Computed values

compound & case & theory & remark & result \\
\hline
Al(C2H5)2Cp adsorbed on Al/Cu-terminated η2-CuAl(001) (axes b < c < a) & - & r2SCAN+rVV10//rev-vdW-DF2 & the same calculation in rev-vdW-DF2 missed its lab check on binding energies; an adsorbate's ring lies on the surface, and has nearly left its metal & Gibbs adsorption energy within the harmonic approximation at 200 °C and 10 Pa -0.14 eV; Gibbs adsorption energy within the harmonic approximation at 300 °C and 10 Pa 0.20 eV; Gibbs adsorption energy within the harmonic approximation at 400 °C and 10 Pa 0.52 eV \\
Al(acac)(CH3)2 adsorbed on Al/Cu-terminated θ-CuAl2(101) & acac: acetylacetonate & rev-vdW-DF2 & this method missed its lab check on binding energies & Gibbs adsorption energy within the harmonic approximation at 200 °C and 10 Pa 0.40 eV; Gibbs adsorption energy within the harmonic approximation at 300 °C and 10 Pa 0.72 eV; Gibbs adsorption energy within the harmonic approximation at 400 °C and 10 Pa 1.04 eV \\
CH3CH(CH3)CH3 adsorbed on Al-terminated NiAl(100) & - & r2SCAN+rVV10//rev-vdW-DF2 & the same calculation in rev-vdW-DF2 missed its lab check on binding energies & Gibbs adsorption energy within the harmonic approximation at 200 °C and 10 Pa 0.69 eV; Gibbs adsorption energy within the harmonic approximation at 300 °C and 10 Pa 0.90 eV; Gibbs adsorption energy within the harmonic approximation at 400 °C and 10 Pa 1.12 eV \\
cyclo-CH2CH2CH2CH2CH2CH2CH2CH2_ads at the Pt(111) surface & - & rev-vdW-DF2 & this method missed its lab check on binding energies & Gibbs adsorption energy within the harmonic approximation at 200 °C and 10 Pa 0.35 eV; Gibbs adsorption energy within the harmonic approximation at 300 °C and 10 Pa 0.60 eV; Gibbs adsorption energy within the harmonic approximation at 400 °C and 10 Pa 0.85 eV \\
RhCl(PF3)2* on Rh(100) & - & optB88-vdW//rev-vdW-DF2 & the same calculation in rev-vdW-DF2 missed its lab check on binding energies; a bond is so stretched that an adsorbate may be little more than its pieces; some starts fell apart, so it may be short-lived & Gibbs adsorption energy within the harmonic approximation at 200 °C and 10 Pa -2.65 eV; Gibbs adsorption energy within the harmonic approximation at 300 °C and 10 Pa -2.38 eV; Gibbs adsorption energy within the harmonic approximation at 400 °C and 10 Pa -2.11 eV \\
C2H2* on Ir(100) & - & rev-vdW-DF2 & this method missed its lab check on binding energies & Gibbs adsorption energy within the harmonic approximation at 200 °C and 10 Pa -2.44 eV; Gibbs adsorption energy within the harmonic approximation at 300 °C and 10 Pa -2.18 eV; Gibbs adsorption energy within the harmonic approximation at 400 °C and 10 Pa -1.92 eV \\
SiFI3 adsorbate on the Co/Si-terminated CoSi2(110) facet & - & rev-vdW-DF2 & this method missed its lab check on binding energies & Gibbs adsorption energy within the harmonic approximation at 200 °C and 10 Pa 0.31 eV; Gibbs adsorption energy within the harmonic approximation at 300 °C and 10 Pa 0.57 eV; Gibbs adsorption energy within the harmonic approximation at 400 °C and 10 Pa 0.84 eV \\
CH2CHCHCH2(ads) on hex. MoSi2(10-11) (Si-term.) & - & r2SCAN+rVV10//rev-vdW-DF2 & the same calculation in rev-vdW-DF2 missed its lab check on binding energies & Gibbs adsorption energy within the harmonic approximation at 200 °C and 10 Pa -0.37 eV; Gibbs adsorption energy within the harmonic approximation at 300 °C and 10 Pa -0.09 eV; Gibbs adsorption energy within the harmonic approximation at 400 °C and 10 Pa 0.19 eV \\
Al(C2H5)2Cl/γ-TiAl(110) (Al-terminated) & - & optB88-vdW//rev-vdW-DF2 & the same calculation in rev-vdW-DF2 missed its lab check on binding energies; some starts fell apart, so it may be short-lived & Gibbs adsorption energy within the harmonic approximation at 200 °C and 10 Pa -0.10 eV; Gibbs adsorption energy within the harmonic approximation at 300 °C and 10 Pa 0.18 eV \\
MeCpH adsorbed on Si-terminated ZrSi2(021) (axes c < a < b) & MeCpH: 1-methylcyclopentadiene & optB88-vdW//rev-vdW-DF2 & the same calculation in rev-vdW-DF2 missed its lab check on binding energies & Gibbs adsorption energy within the harmonic approximation at 200 °C and 10 Pa -0.03 eV; Gibbs adsorption energy within the harmonic approximation at 300 °C and 10 Pa 0.27 eV; Gibbs adsorption energy within the harmonic approximation at 400 °C and 10 Pa 0.56 eV \\
CH2CCHCCH/ScSi(010) (Sc/Si-terminated, axis convention c < a < b) & - & optB88-vdW//rev-vdW-DF2 & the same calculation in rev-vdW-DF2 missed its lab check on binding energies & Gibbs adsorption energy within the harmonic approximation at 200 °C and 10 Pa -2.14 eV; Gibbs adsorption energy within the harmonic approximation at 300 °C and 10 Pa -1.83 eV; Gibbs adsorption energy within the harmonic approximation at 400 °C and 10 Pa -1.52 eV \\
adsorbed Al(CH3)3 on Al-terminated Ni2Al3(10-11) & - & rev-vdW-DF2 & this method missed its lab check on binding energies; some starts fell apart, so it may be short-lived & Gibbs adsorption energy within the harmonic approximation at 200 °C and 10 Pa 0.18 eV; Gibbs adsorption energy within the harmonic approximation at 300 °C and 10 Pa 0.44 eV; Gibbs adsorption energy within the harmonic approximation at 400 °C and 10 Pa 0.71 eV \\
CH3Br adsorbate on the Si termination of HfSi(210) (axis convention b < c < a) & - & optB88-vdW//rev-vdW-DF2 & the same calculation in rev-vdW-DF2 missed its lab check on binding energies & Gibbs adsorption energy within the harmonic approximation at 200 °C and 10 Pa 0.21 eV; Gibbs adsorption energy within the harmonic approximation at 300 °C and 10 Pa 0.43 eV; Gibbs adsorption energy within the harmonic approximation at 400 °C and 10 Pa 0.65 eV \\
SiI3N(CH3)2 on the Si/Ti-terminated C54 TiSi2(131) surface (a < b < c setting) & - & rev-vdW-DF2 & this method missed its lab check on binding energies; an adsorbed state has a lower form, perhaps behind a barrier; some starts fell apart, so it may be short-lived & Gibbs adsorption energy within the harmonic approximation at 200 °C and 10 Pa -0.39 eV; Gibbs adsorption energy within the harmonic approximation at 300 °C and 10 Pa -0.11 eV; Gibbs adsorption energy within the harmonic approximation at 400 °C and 10 Pa 0.17 eV \\
Al(Me-amd)(C2H5)2 adsorbed on Al/Rh-terminated RhAl(110) & Me-amd: N,N'-dimethylacetamidinate & r2SCAN+rVV10//rev-vdW-DF2 & the same calculation in rev-vdW-DF2 missed its lab check on binding energies & Gibbs adsorption energy within the harmonic approximation at 300 °C and 10 Pa -0.05 eV; Gibbs adsorption energy within the harmonic approximation at 400 °C and 10 Pa 0.29 eV \\
AlH2(dmap) adsorbed on Ni(111) & dmap: 1-dimethylamino-2-propoxide & optB88-vdW//rev-vdW-DF2 & the same calculation in rev-vdW-DF2 missed its lab check on binding energies; some starts fell apart, so it may be short-lived & Gibbs adsorption energy within the harmonic approximation at 200 °C and 10 Pa -1.02 eV; Gibbs adsorption energy within the harmonic approximation at 300 °C and 10 Pa -0.74 eV; Gibbs adsorption energy within the harmonic approximation at 400 °C and 10 Pa -0.47 eV \\
SiI3N(C(CH3)(NCH(CH3)2))(CH(CH3)2) adsorbed on Ni/Si-terminated NiSi(010) (axes b < a < c) & - & rev-vdW-DF2 & this method missed its lab check on binding energies; the surface itself rearranges; a lower, chelated state may have been missed & Gibbs adsorption energy within the harmonic approximation at 200 °C and 10 Pa 0.52 eV; Gibbs adsorption energy within the harmonic approximation at 300 °C and 10 Pa 0.82 eV; Gibbs adsorption energy within the harmonic approximation at 400 °C and 10 Pa 1.12 eV \\
Ru(chd)(CO)3 adsorbed on Ru/Si-terminated CsCl-type RuSi(110) & chd: 1,3-cyclohexadiene & rev-vdW-DF2 & this method missed its lab check on binding energies & Gibbs adsorption energy within the harmonic approximation at 200 °C and 10 Pa -0.33 eV; Gibbs adsorption energy within the harmonic approximation at 300 °C and 10 Pa -0.02 eV; Gibbs adsorption energy within the harmonic approximation at 400 °C and 10 Pa 0.28 eV \\
AlH2(CH3O) adsorbed on Al-terminated D023-ZrAl3(110) & - & RPBE//rev-vdW-DF2 & the same calculation in rev-vdW-DF2 missed its lab check on binding energies & Gibbs adsorption energy within the harmonic approximation at 200 °C and 10 Pa -0.52 eV; Gibbs adsorption energy within the harmonic approximation at 300 °C and 10 Pa -0.25 eV; Gibbs adsorption energy within the harmonic approximation at 400 °C and 10 Pa 0.02 eV \\
Al(Me-amd)(C2H5)2 adsorbed on Al/Co-terminated CoAl(110) & Me-amd: N,N'-dimethylacetamidinate & rev-vdW-DF2 & this method missed its lab check on binding energies & Gibbs adsorption energy within the harmonic approximation at 200 °C and 10 Pa -0.27 eV; Gibbs adsorption energy within the harmonic approximation at 300 °C and 10 Pa 0.08 eV \\
Al(Me-amd)(CH3)2 adsorbed on Al-terminated RuAl(100) & Me-amd: N,N'-dimethylacetamidinate & optB88-vdW//rev-vdW-DF2 & the same calculation in rev-vdW-DF2 missed its lab check on binding energies & Gibbs adsorption energy within the harmonic approximation at 200 °C and 10 Pa -0.16 eV; Gibbs adsorption energy within the harmonic approximation at 300 °C and 10 Pa 0.22 eV \\
adsorbed Mo(CO)6 on Si-terminated Mo5Si3(110) & - & rev-vdW-DF2 & this method missed its lab check on binding energies & Gibbs adsorption energy within the harmonic approximation at 200 °C and 10 Pa 0.88 eV; Gibbs adsorption energy within the harmonic approximation at 300 °C and 10 Pa 1.13 eV; Gibbs adsorption energy within the harmonic approximation at 400 °C and 10 Pa 1.37 eV \\